Computed values

crystal  symmetry  theory  remark  result
Mg3MnPd12  P4/mmm  DFT (r2SCAN)  -  E_form -0.44 eV per atom
tetragonal Sr₂Ag₄InSn₃  P-4m2, #115  DFT (r2SCAN)  -  Sr 4d PDOS at E_F (states/eV/Sr atom) 0.42; Ag 4d PDOS at E_F (states/eV/Ag atom) 0.078; In 5s PDOS at E_F (states/eV/In atom) 0.093; In 5p PDOS at E_F (states/eV/In atom) 0.48; Sn 5s PDOS at E_F (states/eV/Sn atom) 0.039; Sn 5p PDOS at E_F (states/eV/Sn atom) 0.65
Mg2AuIn8  P4/mmm  DFT (r2SCAN)  elastically unstable  second-order elastic constant C11 65.3 GPa; second-order elastic constant C12 39.5 GPa; second-order elastic constant C13 43.1 GPa; second-order elastic constant C33 61.1 GPa; second-order elastic constant C44 -1.1 GPa; second-order elastic constant C66 9.0 GPa
MgCu5Zn2  P4/mmm  DFT (r2SCAN)  -  color coordinate L* 90; a* coordinate in CIELAB color space 4; colour coordinate b* 34; chroma in the CIE L*a*b* colour space 34
tetragonal Ba₂LaCu₂TaO₈  P4/mmm, #123  DFT (r2SCAN)  -  n(Cu 3d) per atom summed over filled states 9.3; copper 3d band centre (filled states only, valence band top at zero) -2.39 eV; n(Ta 5d) per atom summed over filled states 2.4; tantalum 5d band centre (filled states only, valence band top at zero) -4.64 eV; n(O 2p) per atom summed over filled states 5.1; oxygen 2p band centre (filled states only, valence band top at zero) -2.87 eV
trigonal Tl₃TbAs₂O₆  P-3m1, #164  DFT (r2SCAN)  4f levels left out  theoretical E_g^dir 2.97 eV; theoretical electronic band gap E_g with SOC included 2.66 eV; theoretical min. direct gap (incl. SOC) 2.79 eV
C8H16N2O2  P21/c  r2SCAN+rVV10  -  absolute value of eQV_zz/h at the nitrogen nucleus 4.51 MHz; highest pure quadrupole resonance frequency of nitrogen 4.45 MHz
monoclinic Na₂PdP₂O₇  C2/c, #15  DFT (r2SCAN)  -  E_form -2.12 eV per atom
orthorhombic CaPt₅As₂  Immm, #71  DFT (r2SCAN)  -  unscreened free-electron (Drude) plasma energy 2.78 eV; lowest bare plasma energy over all polarisations 2.52 eV; lowest bulk plasmon energy 14.77 eV; solar absorptivity of the opaque material 46 %; visible light transmission (VLT) through a 10 nm film 26 %; spectral width of the hyperbolic regime 0.00 eV
orthorhombic Pd₅ZnAl₂  Pbam, #55  DFT (r2SCAN)  -  E_form -0.75 eV per atom
rhombohedral Bi₃CmO₆  R3, #146  DFT (r2SCAN)  -  E_form -1.79 eV per atom
α-Sr₂P₂O₇  -  DFT (r2SCAN)  -  electron mass parallel to the a-axis 0.52 m₀; m_e*[001] 0.53 m₀; m_e*[010] 0.53 m₀